First-principles data

compound & symmetry & case & functional & remark & result \\
\hline
hexagonal Li2O2 & - & N replacing O & r2SCAN with HSE06 band edges & - & charge-state transition level (+/0) referenced to the VBM 1.09 eV; charge-state transition level (+/0) under the CBM 3.34 eV; charge-state transition level (0/-) referenced to the VBM 3.13 eV; charge-state transition level (0/-) under the CBM 1.31 eV \\
orthorhombic NbNiTe5 (021) surface & Cmcm & Te termination above NbTe & r2SCAN+rVV10 & - & WF 5.04 eV \\
orthorhombic ordered MgTe0.75S0.25 & Pmn21 & F replacing Te, crystallographic site 2a located at 0, 0.16, 0.61 & HSE & further charges may be stable & charge-state transition level (+/-) referenced to the VBM 2.50 eV; charge-state transition level (+/-) under the CBM 0.83 eV \\
Rb2ZnH4 & Pnma & (001) surface, ending in Rb over 2 H & r²SCAN & - & mean tensile surface stress (τ11 + τ22)/2 0.1 N/m \\
tetragonal Ti4TaN4 (001) surface & I4/m & Ti4TaN4 termination above Ti4TaN4 & r²SCAN & - & WF 2.93 eV \\
SrSeO3 & P21/c & La on Sr's site & HSE & - & charge-state transition level (+/-) referenced to the VBM 3.76 eV; charge-state transition level (+/-) under the CBM 2.13 eV; charge-state transition level (-/3-) referenced to the VBM 4.13 eV; charge-state transition level (-/3-) under the CBM 1.75 eV \\
FeAsS & P21/c & S vacancy, in the growth that favours it most & r2SCAN with HSE06 band edges & - & defect formation enthalpy with the Fermi energy at midgap 3.07 eV \\
orthorhombic V2SiO5 (011) surface & Fddd & a half-occupied layer of V termination above O, from the bulk band edges & HSE & - & electron affinity χ 3.40 eV \\
orthorhombic TiPdGe (100) surface & Pnma & Ti termination above Pd & r²SCAN & - & WF 3.30 eV \\
rhombohedral LiNbCl6 & R-3 & Li self-interstitial, in the growth environment that most promotes this defect & r2SCAN+rVV10 with HSE06 band edges & further charges may be stable; The perfect crystal gains by a distortion that a defect or a carrier set off in another calculation, so it is probably unstable at 0 K, and these numbers are for the undistorted form & defect formation enthalpy with the Fermi energy at midgap -0.93 eV \\
Ni2ZrTe3 & P21/m & - & r2SCAN+rVV10 & - & E_exfol 22.2 meV/Å²; exfoliation energy 79 meV atom⁻¹; monolayer DOS at EF 0.45 per eV per atom; monolayer WF 4.91 eV; monolayer total magnetic moment 1.14 μB per formula unit \\
Mg2Al2Se5 & P-3m1 & Al on Se's site, site 2d at 1/3 2/3 0.4, in the growth that favours it most & r2SCAN+rVV10 with HSE06 band edges & - & formation energy at the VBM for charge state -3 7.77 eV \\